- rutile TiO2 with 2 Y_Ti and 1 V_O per 8-f.u. cell, coherent epitaxial (101) film on MoO2, most stable of the arrangements tested, P1 structure: PBEsol (remark: not checked against measurements; the film keeps a shear from its dopants' order) in-plane lattice-mismatch strain via basal parameter a (negative if compressive) 2.06 %, strain applied to the film plane via the c lattice parameter (tension positive) -11.12 %